With DFT (PBE), we obtain for TiNbH4 in R-3m a density of states within about 0.2 eV of the Fermi level of 0.381 states/eV per atom. With DFT (PBEsol), we obtain for monoclinic barium bismuthate in C2/m (+1% biaxial strain in the (001) plane) a density of states within about 0.2 eV of the Fermi level of 0.039 states/eV per atom, an energy relative to the unstrained cell of 1.524 meV/atom and a mean in-plane stress, positive in tension of 1.664 GPa. Calculations on MnFePtPd in Cmmm with DFT (PBEsol) yield a spin polarisation near the Fermi level of -45.10 % and a largest spin moment on one atom of 3.490 μB. Calculations on ordered PbHf0.5Ti0.5O3 in P4/mmm (started as Pmmm) with TPSS yield a calculated smallest direct gap of 1.697 eV. With optB88-vdW, we obtain for ordered In0.25Ga0.75Se0.25S0.75 in P3m1 (+1.6% biaxial strain in the (0001) plane) an energy relative to the unstrained cell of 3.906 meV/atom and a mean in-plane stress, positive in tension of 1.551 GPa. With DFT (PBEsol), we obtain for YLuTa2O8 in C2 (+3% uniaxial strain along [010], other dimensions held) a calculated smallest direct gap of 4.109 eV. Calculations on cubic perovskite SrTaO3 in Pm-3m with optB88-vdW yield a formation energy of -3.38 eV/atom. With MACE-MPA-0 (machine-learned potential), we obtain for IrAgCuAl9 in P4mm a lowest optical phonon at the zone centre (negative if imaginary) of 25.34 cm⁻¹.